Computed values

the coincidence interface of Pnma NiSi(010) with Ta-terminated WC-type TaN(0001), matched at 5:19 surface cells, rotated by 7.4°, TaN strained by 3.5% and -3% | PBEsol (remark: not checked against measurements; an idealized interface; the partner is strained, as a thick film wouldn't be; a lower structure may exist) | cleavage work within the NiSi film or substrate, leaving its interfacial layer attached: 3.36 J m-2